DFT results

compound & symmetry & case & functional & remark & result \\
\hline
Cd2Be4Se5S & P1 & - & DFT-HSE06 & - & CBM effective mass 0.24 m_0 \\
MgAc2NiO6 & Fm-3m & N_O defect, 1 of 24 replaced & DFT-PBEsol & - & total spin magnetic moment of the cell 1 μB; largest local magnetic moment (spin contribution) 0.508 μB \\
NbFe8Al3 & P3m1 & Pb_Al defect (next to 3 Al, 12 Fe and 1 Nb), 1 of 9 replaced & r2SCAN+rVV10 & - & density of states N(E) averaged over approximately EF ± 0.4 eV 0.624 states/eV per atom; spin polarization P close to the Fermi level -14.69 %; total spin magnetic moment of the cell 52.05 μB; largest local magnetic moment (spin contribution) 2.566 μB \\
RuPtAl4 & R-3m & (11-20) surface plane, 6.2 Å slab & BEEF-vdW & - & WF 4.53 eV \\
Sc3InGa2N6 & Amm2 & neutral Ga vacancy (site 2 of 2), 24-atom cell, from the pure elements & OFR2 & doubtful: it includes the strain energy of another functional's geometry & formation energy 4.57 eV \\
Mg3Y3CuSi2 & P-62m & Hf_Y defect, 1 of 9 replaced & DFT-HSE06 & - & energy of substitution 1.17 eV \\
AuAg2 & Immm & (100) surface, 10.0 Å film & MS0 & doubtful: it includes the strain energy of another functional's geometry & surface energy 1.07 J/m2 \\
Nb4InC2Se & P-6m2 & N_C defect, doped with 12.5% nitrogen & DFT-HSE06 & - & density of states N(E) averaged over approximately EF ± 0.4 eV 0.348 states/eV per atom \\
Sc4In2O & I4/mmm & (0 0 1) surface plane, 22.6 Å slab & vdW-DF & - & density of states N(E) averaged over approximately EF ± 0.2 eV 0.576 states/eV per atom \\
double perovskite La2ZnPtO6 & - & - & MACE-MPA-0+D3(BJ) (machine-learned potential) & - & formation energy -2.42 eV/atom \\
Mg2HfGeO6 & R3 & - & AM05 & - & CBM effective mass 0.47 m_0 \\
Y8Ge5Te & I-4 & - & DFT (LDA) & - & density of states N(E) averaged over approximately EF ± 0.4 eV 0.693 states/eV per atom \\
LaScO4 & Cm & - & DFT-HSE06 & - & computed bandgap energy 5.13 eV \\
K2HF & R-3m & v_K^× defect, 52-atom simulation cell & DFT-r2SCAN & - & total spin magnetic moment of the cell 1 μB; largest local magnetic moment (spin contribution) 0.166 μB \\
Pt2B & Fddd & (0 1 0) surface plane, 10.7 Å slab & r2SCAN+SOC & - & density of states N(E) averaged over approximately EF ± 0.2 eV 0.347 states/eV per atom \\
TiAl2Br8 & C2/c & Hg_Al defect, 1 of 8 replaced & r2SCAN+D3(BJ) & - & total spin magnetic moment of the cell 7 μB; largest local magnetic moment (spin contribution) 1.673 μB \\